We ran a switching path (energies and Berry phases in r²SCAN+rVV10) on BaFeF₄ in Cmc2₁, no. 36 and found that its intrinsic coercive field is 31.8 MV/cm. When AgHg₂BS₄ in Pmn2₁, no. 31 is calculated with a switching path (energies and Berry phases in r²SCAN), the intrinsic coercive field is 25.5 MV/cm. We ran a symmetry test for polarity (on r²SCAN's structure) on CdBeSe₂ in I4̄2d, no. 122 and found that its intrinsic coercive field is 0 MV/cm. We ran a switching path (energies and Berry phases in r²SCAN) on Cu₂CdSiS₄ in Pmn2₁, no. 31 and found that its intrinsic coercive field is 53.2 MV/cm. We ran a switching path (energies and Berry phases in r²SCAN+U+rVV10) on rhombohedral BiFeO3 in R3c and found that its intrinsic coercive field is 10.9 MV/cm.